## Ta4Sr5O15 (No. 164)
r2SCAN results
hole effective mass (harmonic mean over directions): 1.543 m0

## ordered ZrS1.5Se0.5 (No. 31)
LDA results
hole effective mass (harmonic mean over directions): 0.308 m0

## Ag3Cs3AsP (No. 160)
mTASK results
hole effective mass (harmonic mean over directions): 1.553 m0

## Pb7Se6Te (C2/m)
r2SCAN results
hole effective mass (harmonic mean over directions): 0.137 m0

## BiInF6 (R-3)
PBEsol results
hole effective mass (harmonic mean over directions): 1.230 m0
GH: 12.71 GPa
VRH-averaged elastic modulus E: 25.01 GPa
elastic tensor component C11: 22.80 GPa
elastic tensor component C12: -10.69 GPa

## CsHSe (No. 11)
mBEEF results
hole effective mass (harmonic mean over directions): 1.234 m0

## ordered Mg0.2Cd0.4Zn0.4S (No. 8)
r2SCAN results
hole effective mass (harmonic mean over directions): 0.500 m0

## InSiS3, sheet
PBEsol results
hole effective mass (harmonic mean over directions): 4.106 m0

## Al3AsSb2 (No. 119)
PBEsol results
hole effective mass (harmonic mean over directions): 0.186 m0
GH: 31.58 GPa
VRH-averaged elastic modulus E: 80.35 GPa
elastic tensor component C11: 107.4 GPa
elastic tensor component C12: 25.42 GPa

## PbGeI4 (No. 12), sheet, 4 layers
r²SCAN+rVV10 results
remark: doubtful
hole effective mass (harmonic mean over directions): 1.488 m0

## Al8P5BiAs2 (Pm)
r2SCAN results
hole effective mass (harmonic mean over directions): 0.323 m0
mixing energy relative to Al8P5As3 and Al8P5Bi3 in the Pm structure: 10.22 meV per atom

## ordered Sr0.5Ca0.5Mg2O3 (No. 12)
PBEsol results
hole effective mass (harmonic mean over directions): 0.863 m0
GH: 69.08 GPa
VRH-averaged elastic modulus E: 174.4 GPa
maximum phonon frequency at Γ (simulation cell): 595.0 cm^-1
isotropic Poisson ratio (VRH): 0.262
longitudinal sound velocity vl (polycrystalline): 7.536 km/s

## ZnIn2Se3S (Cm)
HSE06 results
hole effective mass (harmonic mean over directions): 0.388 m0
mixing energy relative to ZnIn2Se4 and ZnIn2S4 in the P-42m structure: 2.830 meV per atom

## ordered GaTe0.5Se0.5 (No. 62), sheet, 1 layer
r²SCAN+rVV10 results
hole effective mass (harmonic mean over directions): 2.755 m0

## Nb2TaKRb2O9 (No. 156)
r2SCAN results
hole effective mass (harmonic mean over directions): 1.698 m0
elastic tensor component C11: 229.9 GPa
elastic tensor component C12: 81.33 GPa
elastic tensor component C13: 47.43 GPa
elastic tensor component C33: 230.9 GPa
elastic tensor component C44: 25.70 GPa

## ordered ZnTe0.75Se0.25 (No. 166)
LDA results
hole effective mass (harmonic mean over directions): 0.361 m0

## CdZn2S2Te (P3m1)
r2SCAN results
hole effective mass (harmonic mean over directions): 0.285 m0

## Ag6AsPO6 (No. 146)
r²SCAN+D4 results
hole effective mass (harmonic mean over directions): 0.832 m0
mixing energy relative to Ag3AsO3 and Ag3PO3 in the R3c structure: 7.188 meV per atom

## Zn3STe2 (No. 9)
r2SCAN results
hole effective mass (harmonic mean over directions): 0.320 m0

## InSnS2Br (No. 11)
MS0 results
hole effective mass (harmonic mean over directions): 1.687 m0

## Nb3TeCl7 (No. 164)
r²SCAN+rVV10 results
hole effective mass (harmonic mean over directions): 2.316 m0

## SrCaAuP (Cm)
MN15-L results
remark: doubtful
hole effective mass (harmonic mean over directions): 1.812 m0

## Ga2BaSe4 (No. 66)
r²SCAN+D3(BJ) results
hole effective mass (harmonic mean over directions): 0.700 m0

## Hg2Cu3NaGe2S8 (No. 5)
TASK results
remark: doubtful
hole effective mass (harmonic mean over directions): 0.569 m0